Calculated properties

Ti(0001) (clean surface), N atom (in NH2; bonded to 2 H, and to 3 Ti of the surface) of the adsorbed product of the step NH3 → NH2* + H* (NH3 dissociates at a bond to H), surface coverage 0.84 nm⁻²; r²SCAN+rVV10 (remark: the product may have lower forms); minimum N–H bond length 1.02 Å; distance from N to its farthest bonded H neighbor 1.03 Å; minimum adsorbate–substrate bond length d(N–Ti) 2.17 Å; maximum bond length r_max(N–Ti_surf) 2.24 Å; vertical distance above the highest heavy atom of the adsorbate-free surface 1.5 Å